Simulation summary

formula; symmetry; system; theory; remark; formation energy [eV]
Yb2O2S (ytterbium oxysulfide); No. 164; neutral vacant oxygen site, 30-atom cell, from the pure elements; GAM; doubtful: it includes the strain energy of another functional's geometry; 7.35
AuBi2Sb; No. 166; neutral vacant bismuth site, 28-atom cell, from the pure elements; MACE-MPA-0 (machine-learned potential); -; 1.13
Nb5GaSn2; No. 15; neutral vacant tin site, 32-atom cell, from the pure elements; PBEsol; -; 3.55
Ga6AlSb7; No. 146; neutral vacant antimony site (site 3 of 3), 28-atom cell, from the pure elements; PBEsol; -; 2.93
InSn3Te4; P4/mmm; neutral Te vacancy (next to 6 Sn), 32-atom cell, from the pure elements; rev-vdW-DF2; doubtful: it includes the strain energy of another functional's geometry; 1.47
AuCu2Sn3; No. 167; neutral vacant tin site, 24-atom cell, from the pure elements; PBEsol; -; 1.70
CsAgZrF6; P312; neutral Ar interstitial, 27-atom cell, from the pure elements; LDA; doubtful: it includes the strain energy of another functional's geometry; -0.09
Hf2V3Co; No. 166; neutral vacant hafnium site, 24-atom cell, from the pure elements; SevenNet-0 (machine-learned potential); -; 3.05
Rh2CoAl4; No. 123; neutral vacant aluminum site, 28-atom cell, from the pure elements; PBEsol; -; 2.57
MgCoF5; C2/c; neutral F vacancy (site 3 of 3), 28-atom cell, from the pure elements; r2SCAN; not the ground state; 2.85
HfNb11; No. 12; neutral vacant niobium site (site 5 of 5), 36-atom cell, Nb-rich; r2SCAN+SOC; doubtful: it includes the strain energy of another functional's geometry; 2.80
HgZn5Se6; R3; neutral Hg-on-Se antisite (site 3 of 4), 24-atom cell, from the pure elements; HSE06; doubtful: it includes the strain energy of another functional's geometry; 4.60
In5AlP5Sb; No. 156; neutral indium antisite on the phosphorus site (site 2 of 5), 48-atom cell, from the pure elements; r2SCAN+D3(BJ)-ATM; -; 2.81
Hf7ZrN8; No. 2; neutral vacant hafnium site (site 4 of 4), 32-atom cell, from the pure elements; r2SCAN+D3(BJ)-ATM; doubtful: it includes the strain energy of another functional's geometry; 1.59
Pt3Te8; R-3; neutral H interstitial, 33-atom cell, Te-rich; r2SCAN+D3(BJ); doubtful: it includes the strain energy of another functional's geometry; 0.51
SnSi4C; No. 8; neutral vacant carbon site (next to 4 Si), 36-atom cell, from the pure elements; LDA; doubtful: it includes the strain energy of another functional's geometry; 0.21